r2SCAN+rVV10 predicts that Bi2TeS2 (R3m, #160) has a phonon contribution to the Helmholtz free energy (T = 50 K) of 21 meV per atom, a phonon contribution to the Helmholtz free energy (T = 100 K) of 14 meV per atom, a phonon contribution to the Helmholtz free energy (T = 200 K) of -14 meV per atom, a phonon contribution to the Helmholtz free energy (T = 298 K) of -53 meV per atom, a phonon contribution to the Helmholtz free energy (T = 600 K) of -218 meV per atom and a phonon contribution to the Helmholtz free energy (T = 1000 K) of -496 meV per atom. r²SCAN predicts that SrNi2Si (Pmmn, #59) has a phonon contribution to the Helmholtz free energy (T = 50 K) of 36 meV per atom, a phonon contribution to the Helmholtz free energy (T = 100 K) of 33 meV per atom, a phonon contribution to the Helmholtz free energy (T = 200 K) of 16 meV per atom, a phonon contribution to the Helmholtz free energy (T = 298 K) of -12 meV per atom, a phonon contribution to the Helmholtz free energy (T = 600 K) of -137 meV per atom and a phonon contribution to the Helmholtz free energy (T = 1000 K) of -363 meV per atom. r²SCAN predicts that Y3TaO7 (P-1, #2) has a phonon contribution to the Helmholtz free energy (T = 50 K) of 62 meV per atom, a phonon contribution to the Helmholtz free energy (T = 100 K) of 61 meV per atom, a phonon contribution to the Helmholtz free energy (T = 200 K) of 51 meV per atom, a phonon contribution to the Helmholtz free energy (T = 298 K) of 34 meV per atom, a phonon contribution to the Helmholtz free energy (T = 600 K) of -56 meV per atom and a phonon contribution to the Helmholtz free energy (T = 1000 K) of -232 meV per atom. r2SCAN+rVV10 gives Am4OBr6 (P63mc) a phonon contribution to the Helmholtz free energy (T = 50 K) of 19 meV per atom, a phonon contribution to the Helmholtz free energy (T = 100 K) of 10 meV per atom, a phonon contribution to the Helmholtz free energy (T = 200 K) of -21 meV per atom, a phonon contribution to the Helmholtz free energy (T = 298 K) of -64 meV per atom, a phonon contribution to the Helmholtz free energy (T = 600 K) of -240 meV per atom and a phonon contribution to the Helmholtz free energy (T = 1000 K) of -532 meV per atom. r2SCAN+rVV10 gives La2GeI2 (P-3m1, #164) a phonon contribution to the Helmholtz free energy (T = 50 K) of 17 meV per atom, a phonon contribution to the Helmholtz free energy (T = 100 K) of 9 meV per atom, a phonon contribution to the Helmholtz free energy (T = 200 K) of -21 meV per atom, a phonon contribution to the Helmholtz free energy (T = 298 K) of -63 meV per atom, a phonon contribution to the Helmholtz free energy (T = 600 K) of -236 meV per atom and a phonon contribution to the Helmholtz free energy (T = 1000 K) of -526 meV per atom. r2SCAN+rVV10 gives Sr3Te2Se (Immm, #71) a phonon contribution to the Helmholtz free energy (T = 50 K) of 18 meV per atom, a phonon contribution to the Helmholtz free energy (T = 100 K) of 12 meV per atom, a phonon contribution to the Helmholtz free energy (T = 200 K) of -17 meV per atom, a phonon contribution to the Helmholtz free energy (T = 298 K) of -57 meV per atom, a phonon contribution to the Helmholtz free energy (T = 600 K) of -224 meV per atom and a phonon contribution to the Helmholtz free energy (T = 1000 K) of -506 meV per atom. r2SCAN+U predicts that SrMo2O2(P2O7)2 (P21/c) has a phonon contribution to the Helmholtz free energy (T = 50 K) of 92 meV per atom, a phonon contribution to the Helmholtz free energy (T = 100 K) of 91 meV per atom, a phonon contribution to the Helmholtz free energy (T = 200 K) of 83 meV per atom, a phonon contribution to the Helmholtz free energy (T = 298 K) of 68 meV per atom, a phonon contribution to the Helmholtz free energy (T = 600 K) of -6 meV per atom and a phonon contribution to the Helmholtz free energy (T = 1000 K) of -157 meV per atom. r2SCAN+U gives Ca3Mn2Si3O12 (I41/a) a phonon contribution to the Helmholtz free energy (T = 50 K) of 82 meV per atom, a phonon contribution to the Helmholtz free energy (T = 100 K) of 81 meV per atom, a phonon contribution to the Helmholtz free energy (T = 200 K) of 75 meV per atom, a phonon contribution to the Helmholtz free energy (T = 298 K) of 63 meV per atom, a phonon contribution to the Helmholtz free energy (T = 600 K) of -8 meV per atom and a phonon contribution to the Helmholtz free energy (T = 1000 K) of -156 meV per atom. r²SCAN predicts that ThB2O5 (C2/c, #15) has a phonon contribution to the Helmholtz free energy (T = 50 K) of 100 meV per atom, a phonon contribution to the Helmholtz free energy (T = 100 K) of 98 meV per atom, a phonon contribution to the Helmholtz free energy (T = 200 K) of 89 meV per atom, a phonon contribution to the Helmholtz free energy (T = 298 K) of 73 meV per atom, a phonon contribution to the Helmholtz free energy (T = 600 K) of -4 meV per atom and a phonon contribution to the Helmholtz free energy (T = 1000 K) of -157 meV per atom. r²SCAN predicts that KSi (P-43n) has a phonon contribution to the Helmholtz free energy (T = 50 K) of 31 meV per atom, a phonon contribution to the Helmholtz free energy (T = 100 K) of 26 meV per atom, a phonon contribution to the Helmholtz free energy (T = 200 K) of 3 meV per atom, a phonon contribution to the Helmholtz free energy (T = 298 K) of -29 meV per atom, a phonon contribution to the Helmholtz free energy (T = 600 K) of -173 meV per atom and a phonon contribution to the Helmholtz free energy (T = 1000 K) of -421 meV per atom. r2SCAN+U gives cobalt metastannate (R3c, #161) a phonon contribution to the Helmholtz free energy (T = 50 K) of 65 meV per atom, a phonon contribution to the Helmholtz free energy (T = 100 K) of 64 meV per atom, a phonon contribution to the Helmholtz free energy (T = 200 K) of 56 meV per atom, a phonon contribution to the Helmholtz free energy (T = 298 K) of 40 meV per atom, a phonon contribution to the Helmholtz free energy (T = 600 K) of -44 meV per atom and a phonon contribution to the Helmholtz free energy (T = 1000 K) of -212 meV per atom. r2SCAN+U predicts that brannerite-type manganese metavanadate has a phonon contribution to the Helmholtz free energy (T = 50 K) of 73 meV per atom, a phonon contribution to the Helmholtz free energy (T = 100 K) of 72 meV per atom, a phonon contribution to the Helmholtz free energy (T = 200 K) of 64 meV per atom, a phonon contribution to the Helmholtz free energy (T = 298 K) of 48 meV per atom, a phonon contribution to the Helmholtz free energy (T = 600 K) of -34 meV per atom and a phonon contribution to the Helmholtz free energy (T = 1000 K) of -197 meV per atom. r2SCAN+rVV10 predicts that HgGa4As4Se (R3m, #160) has a phonon contribution to the Helmholtz free energy (T = 50 K) of 30 meV per atom, a phonon contribution to the Helmholtz free energy (T = 100 K) of 25 meV per atom, a phonon contribution to the Helmholtz free energy (T = 200 K) of 3 meV per atom, a phonon contribution to the Helmholtz free energy (T = 298 K) of -30 meV per atom, a phonon contribution to the Helmholtz free energy (T = 600 K) of -172 meV per atom and a phonon contribution to the Helmholtz free energy (T = 1000 K) of -420 meV per atom. r2SCAN+U predicts that vanadium sesquioxide (Iba2, #45) has a phonon contribution to the Helmholtz free energy (T = 50 K) of 72 meV per atom, a phonon contribution to the Helmholtz free energy (T = 100 K) of 72 meV per atom, a phonon contribution to the Helmholtz free energy (T = 200 K) of 66 meV per atom, a phonon contribution to the Helmholtz free energy (T = 298 K) of 54 meV per atom, a phonon contribution to the Helmholtz free energy (T = 600 K) of -18 meV per atom and a phonon contribution to the Helmholtz free energy (T = 1000 K) of -169 meV per atom. r²SCAN predicts that In3O2F5 (Pnma, #62) has a phonon contribution to the Helmholtz free energy (T = 50 K) of 54 meV per atom, a phonon contribution to the Helmholtz free energy (T = 100 K) of 52 meV per atom, a phonon contribution to the Helmholtz free energy (T = 200 K) of 41 meV per atom, a phonon contribution to the Helmholtz free energy (T = 298 K) of 22 meV per atom, a phonon contribution to the Helmholtz free energy (T = 600 K) of -76 meV per atom and a phonon contribution to the Helmholtz free energy (T = 1000 K) of -262 meV per atom. r2SCAN+rVV10 gives BaAg2SnTeS3 (P1, #1) a phonon contribution to the Helmholtz free energy (T = 50 K) of 24 meV per atom, a phonon contribution to the Helmholtz free energy (T = 100 K) of 16 meV per atom, a phonon contribution to the Helmholtz free energy (T = 200 K) of -13 meV per atom, a phonon contribution to the Helmholtz free energy (T = 298 K) of -52 meV per atom, a phonon contribution to the Helmholtz free energy (T = 600 K) of -217 meV per atom and a phonon contribution to the Helmholtz free energy (T = 1000 K) of -494 meV per atom. r²SCAN gives Al5C3N (P6_3/mmc, #194) a phonon contribution to the Helmholtz free energy (T = 50 K) of 89 meV per atom, a phonon contribution to the Helmholtz free energy (T = 100 K) of 89 meV per atom, a phonon contribution to the Helmholtz free energy (T = 200 K) of 85 meV per atom, a phonon contribution to the Helmholtz free energy (T = 298 K) of 75 meV per atom, a phonon contribution to the Helmholtz free energy (T = 600 K) of 14 meV per atom and a phonon contribution to the Helmholtz free energy (T = 1000 K) of -120 meV per atom. r2SCAN+rVV10 predicts that Ba3LaInS6 (R-3c, #167) has a phonon contribution to the Helmholtz free energy (T = 50 K) of 28 meV per atom, a phonon contribution to the Helmholtz free energy (T = 100 K) of 24 meV per atom, a phonon contribution to the Helmholtz free energy (T = 200 K) of 3 meV per atom, a phonon contribution to the Helmholtz free energy (T = 298 K) of -29 meV per atom, a phonon contribution to the Helmholtz free energy (T = 600 K) of -171 meV per atom and a phonon contribution to the Helmholtz free energy (T = 1000 K) of -419 meV per atom. r2SCAN+U predicts that MnGa2F6 (C2/c, #15) has a phonon contribution to the Helmholtz free energy (T = 50 K) of 47 meV per atom, a phonon contribution to the Helmholtz free energy (T = 100 K) of 44 meV per atom, a phonon contribution to the Helmholtz free energy (T = 200 K) of 28 meV per atom, a phonon contribution to the Helmholtz free energy (T = 298 K) of 3 meV per atom, a phonon contribution to the Helmholtz free energy (T = 600 K) of -112 meV per atom and a phonon contribution to the Helmholtz free energy (T = 1000 K) of -323 meV per atom. r²SCAN gives NaBa3PaO6 (R-3c, #167) a phonon contribution to the Helmholtz free energy (T = 50 K) of 41 meV per atom, a phonon contribution to the Helmholtz free energy (T = 100 K) of 38 meV per atom, a phonon contribution to the Helmholtz free energy (T = 200 K) of 21 meV per atom, a phonon contribution to the Helmholtz free energy (T = 298 K) of -6 meV per atom, a phonon contribution to the Helmholtz free energy (T = 600 K) of -128 meV per atom and a phonon contribution to the Helmholtz free energy (T = 1000 K) of -348 meV per atom. r²SCAN gives cubic rubidium hexafluorogermanate a phonon contribution to the Helmholtz free energy (T = 50 K) of 47 meV per atom, a phonon contribution to the Helmholtz free energy (T = 100 K) of 43 meV per atom, a phonon contribution to the Helmholtz free energy (T = 200 K) of 24 meV per atom, a phonon contribution to the Helmholtz free energy (T = 298 K) of -3 meV per atom, a phonon contribution to the Helmholtz free energy (T = 600 K) of -125 meV per atom and a phonon contribution to the Helmholtz free energy (T = 1000 K) of -344 meV per atom. r²SCAN gives Ba2Nb2O7 (C2/m, #12) a phonon contribution to the Helmholtz free energy (T = 50 K) of 58 meV per atom, a phonon contribution to the Helmholtz free energy (T = 100 K) of 54 meV per atom, a phonon contribution to the Helmholtz free energy (T = 200 K) of 39 meV per atom, a phonon contribution to the Helmholtz free energy (T = 298 K) of 15 meV per atom, a phonon contribution to the Helmholtz free energy (T = 600 K) of -95 meV per atom and a phonon contribution to the Helmholtz free energy (T = 1000 K) of -297 meV per atom. r²SCAN gives KAsO2 (Pbcm) a phonon contribution to the Helmholtz free energy (T = 50 K) of 53 meV per atom, a phonon contribution to the Helmholtz free energy (T = 100 K) of 50 meV per atom, a phonon contribution to the Helmholtz free energy (T = 200 K) of 35 meV per atom, a phonon contribution to the Helmholtz free energy (T = 298 K) of 10 meV per atom, a phonon contribution to the Helmholtz free energy (T = 600 K) of -102 meV per atom and a phonon contribution to the Helmholtz free energy (T = 1000 K) of -308 meV per atom. r²SCAN predicts that DyMoO4F (P21/c) has a phonon contribution to the Helmholtz free energy (T = 50 K) of 67 meV per atom, a phonon contribution to the Helmholtz free energy (T = 100 K) of 65 meV per atom, a phonon contribution to the Helmholtz free energy (T = 200 K) of 53 meV per atom, a phonon contribution to the Helmholtz free energy (T = 298 K) of 35 meV per atom, a phonon contribution to the Helmholtz free energy (T = 600 K) of -59 meV per atom and a phonon contribution to the Helmholtz free energy (T = 1000 K) of -238 meV per atom. r²SCAN predicts that coulsellite (Na3CaMg3AlF14) has a phonon contribution to the Helmholtz free energy (T = 50 K) of 55 meV per atom, a phonon contribution to the Helmholtz free energy (T = 100 K) of 53 meV per atom, a phonon contribution to the Helmholtz free energy (T = 200 K) of 43 meV per atom, a phonon contribution to the Helmholtz free energy (T = 298 K) of 24 meV per atom, a phonon contribution to the Helmholtz free energy (T = 600 K) of -72 meV per atom and a phonon contribution to the Helmholtz free energy (T = 1000 K) of -257 meV per atom. r²SCAN predicts that MgGa2SnN4 (I-42m, #121) has a phonon contribution to the Helmholtz free energy (T = 50 K) of 75 meV per atom, a phonon contribution to the Helmholtz free energy (T = 100 K) of 74 meV per atom, a phonon contribution to the Helmholtz free energy (T = 200 K) of 67 meV per atom, a phonon contribution to the Helmholtz free energy (T = 298 K) of 53 meV per atom, a phonon contribution to the Helmholtz free energy (T = 600 K) of -23 meV per atom and a phonon contribution to the Helmholtz free energy (T = 1000 K) of -179 meV per atom. r²SCAN gives SrYCuS3 (P21/m) a phonon contribution to the Helmholtz free energy (T = 50 K) of 33 meV per atom, a phonon contribution to the Helmholtz free energy (T = 100 K) of 29 meV per atom, a phonon contribution to the Helmholtz free energy (T = 200 K) of 11 meV per atom, a phonon contribution to the Helmholtz free energy (T = 298 K) of -17 meV per atom, a phonon contribution to the Helmholtz free energy (T = 600 K) of -148 meV per atom and a phonon contribution to the Helmholtz free energy (T = 1000 K) of -380 meV per atom. r2SCAN+rVV10 predicts that KDy2Cl7 (P21/c) has a phonon contribution to the Helmholtz free energy (T = 50 K) of 27 meV per atom, a phonon contribution to the Helmholtz free energy (T = 100 K) of 22 meV per atom, a phonon contribution to the Helmholtz free energy (T = 200 K) of 0.0 meV per atom, a phonon contribution to the Helmholtz free energy (T = 298 K) of -34 meV per atom, a phonon contribution to the Helmholtz free energy (T = 600 K) of -180 meV per atom and a phonon contribution to the Helmholtz free energy (T = 1000 K) of -433 meV per atom. r2SCAN+rVV10 gives RePCl9 (P-1, #2) a phonon contribution to the Helmholtz free energy (T = 50 K) of 39 meV per atom, a phonon contribution to the Helmholtz free energy (T = 100 K) of 34 meV per atom, a phonon contribution to the Helmholtz free energy (T = 200 K) of 14 meV per atom, a phonon contribution to the Helmholtz free energy (T = 298 K) of -15 meV per atom, a phonon contribution to the Helmholtz free energy (T = 600 K) of -147 meV per atom and a phonon contribution to the Helmholtz free energy (T = 1000 K) of -380 meV per atom. r²SCAN gives ScCoAl5 (P4/mmm, #123) a phonon contribution to the Helmholtz free energy (T = 50 K) of 48 meV per atom, a phonon contribution to the Helmholtz free energy (T = 100 K) of 47 meV per atom, a phonon contribution to the Helmholtz free energy (T = 200 K) of 38 meV per atom, a phonon contribution to the Helmholtz free energy (T = 298 K) of 19 meV per atom, a phonon contribution to the Helmholtz free energy (T = 600 K) of -79 meV per atom and a phonon contribution to the Helmholtz free energy (T = 1000 K) of -266 meV per atom. r²SCAN gives Cu2SnF8 (C2/m, #12) a phonon contribution to the Helmholtz free energy (T = 50 K) of 51 meV per atom, a phonon contribution to the Helmholtz free energy (T = 100 K) of 48 meV per atom, a phonon contribution to the Helmholtz free energy (T = 200 K) of 35 meV per atom, a phonon contribution to the Helmholtz free energy (T = 298 K) of 13 meV per atom, a phonon contribution to the Helmholtz free energy (T = 600 K) of -94 meV per atom and a phonon contribution to the Helmholtz free energy (T = 1000 K) of -292 meV per atom. r²SCAN gives RbAuH4 (C2/c, #15) a phonon contribution to the Helmholtz free energy (T = 50 K) of 137 meV per atom, a phonon contribution to the Helmholtz free energy (T = 100 K) of 132 meV per atom, a phonon contribution to the Helmholtz free energy (T = 200 K) of 116 meV per atom, a phonon contribution to the Helmholtz free energy (T = 298 K) of 94 meV per atom, a phonon contribution to the Helmholtz free energy (T = 600 K) of 0.0 meV per atom and a phonon contribution to the Helmholtz free energy (T = 1000 K) of -168 meV per atom.